Calculated properties

* Sr2Ir4GaSi3 (P-4m2): r²SCAN CIE L* 77, color coordinate a* 4, b* value 1, CIE 1976 a,b chroma 5
* Ba2ZnGe (P21/m): r²SCAN CIE L* 70, color coordinate a* 3, b* value -5, CIE 1976 a,b chroma 6
* Ca8Pt2Ga (C2/m, No. 12): r²SCAN CIE L* 81, color coordinate a* 0.00, b* value 6, CIE 1976 a,b chroma 6
* Ba2Cu3As4 (Ibam, No. 72): r²SCAN CIE L* 71, color coordinate a* -2, b* value 0.00, CIE 1976 a,b chroma 2
* NbCrGaC (P-3m1, No. 164): r²SCAN CIE L* 78, color coordinate a* -2, b* value 2, CIE 1976 a,b chroma 3
* NaSn5 (P-42_1m, No. 113): r²SCAN CIE L* 79, color coordinate a* 0.00, b* value -3, CIE 1976 a,b chroma 3
* Pd3Tl2Se2 (R-3m, No. 166): r²SCAN CIE L* 67, color coordinate a* 1, b* value -1, CIE 1976 a,b chroma 2
* ScTe4 (P4/mcc): r²SCAN+rVV10 CIE L* 73, color coordinate a* -4, b* value -1, CIE 1976 a,b chroma 5
* Mn4GaSiC2 (P-6m2): r²SCAN CIE L* 79, color coordinate a* 0.00, b* value 6, CIE 1976 a,b chroma 6
* CuZn4Al (Fmmm, No. 69): r²SCAN CIE L* 90, color coordinate a* -1, b* value 0.00, CIE 1976 a,b chroma 1
* LaCoGeSi2 (I4mm, No. 107): r²SCAN CIE L* 79, color coordinate a* -1, b* value 3, CIE 1976 a,b chroma 3
* La2YPt2AgIn3 (Amm2): r²SCAN CIE L* 77, color coordinate a* 1, b* value 3, CIE 1976 a,b chroma 3
* RuRhSn4 (I4/mcm, No. 140): r²SCAN CIE L* 72, color coordinate a* 3, b* value 1, CIE 1976 a,b chroma 4
* Ni6Zn2Ge (P-62m, No. 189): r²SCAN CIE L* 79, color coordinate a* 0.00, b* value 7, CIE 1976 a,b chroma 7
* Ba2AgIn (P4/mmm, No. 123): r²SCAN CIE L* 77, color coordinate a* -6, b* value -4, CIE 1976 a,b chroma 8
* GdPdCd (P-62m): r²SCAN CIE L* 78, color coordinate a* 1, b* value 11, CIE 1976 a,b chroma 11